Computed values

harmonic transition-state theory on r2SCAN+rVV10//rev-vdW-DF2 predicts that the reaction CH3OH* → CH2OH* + H* on Ir(111) precovered with 1.9 (Cp) per nm² (1.61 nm² cell) (remark: the same calculation in rev-vdW-DF2 missed its lab check on clean surfaces' barriers; the layer has a lower arrangement that the search missed; any barrier to entering the layer is left out) has a decadic logarithm of the reactive sticking coefficient at 300 °C in the absence of blocking by the layer of -3.3. harmonic transition-state theory on r2SCAN+rVV10//rev-vdW-DF2 predicts that the CH3OH* → CH3O* + H* step on the (0001) facet of Ru precovered with 0.6 p-cymene per nm² (1.59 nm² cell, cymene: p-cymene) (remark: the same calculation in rev-vdW-DF2 missed its lab check on clean surfaces' barriers; any barrier to entering the layer is left out) has a decadic logarithm of the reactive sticking coefficient at 300 °C in the absence of blocking by the layer of -1.0. harmonic transition-state theory on rev-vdW-DF2 predicts that *CH3CH(CH3)OH → *CH3CH(CH2)OH + *H on Mo(110) predosed with oxygen to 10.7 atoms nm⁻² (1.12 nm² surface supercell) (remark: this method missed its lab check on clean surfaces' barriers; the layer has a lower arrangement that the search missed; the barrier may be too high, as the path starts above the reactants' lowest state; any barrier to entering the layer is left out; may be too fast, as any rise to the separated fragments isn't counted) has a decadic logarithm of the reactive sticking coefficient at 300 °C in the absence of blocking by the layer of -5.6. harmonic transition-state theory on r2SCAN+rVV10//rev-vdW-DF2 predicts that the reaction SiH2I2* → SiHI2* + H* on Co/Si-terminated CoSi(100) precovered with 0.6 iPr-dad per nm² (1.56 nm² cell, iPr-dad: 1,4-diisopropyl-1,4-diazabutadiene) (remark: the same calculation in rev-vdW-DF2 missed its lab check on clean surfaces' barriers; the slab's lower magnetic state isn't used) has a decadic logarithm of the reactive sticking coefficient at 300 °C in the absence of blocking by the layer of 0.0.